Simulation summary

CoCu2 (space group P2/m), (110) surface, 8.5 Å film by r²SCAN → E_surf 1.97 J m⁻²
B2 ScIr, (110) surface plane, slab thickness = 9.0 Å by LDA (remark: doubtful: it includes the strain energy of another functional's geometry) → E_surf 2.30 J m⁻²